Simulation summary

compound & system & theory & remark & initial-state C 1s binding-energy shift from the perfect crystal (mean over 3 atoms 2.1 Å from the defect's centre, the lower in value of 2 sorts there) [eV] & initial-state C 1s binding-energy shift from the perfect crystal (one atom 2.1 Å from the defect's centre, the higher in value of 2 sorts there) [eV] & initial-state C 1s binding-energy shift from the perfect crystal (one atom 3.0 Å from the defect's centre) [eV] \\
\hline
4H-SiC & scandium substituting for silicon (ScSi), 4H, q = -1, Si site (4 × C at 1.88–1.89 Å) & DFT-r2SCAN & such values missed their lab check & -1.35 & -1.25 & -0.16 \\